Simulation summary

SnZrF6, sheet, +1% biaxial strain in its plane
functional: HSE06@PBE
electron affinity: 1.3 eV

CoCl2, atomically thin sheet, +1% in-plane uniaxial strain perpendicular to the shortest lattice vector
functional: HSEsol
electron affinity: 4.2 eV

Zr3TiS8, atomically thin sheet
functional: DFT-PBE
electron affinity: 5.6 eV

InI, atomically thin sheet
functional: DFT-PBE
electron affinity: 2.7 eV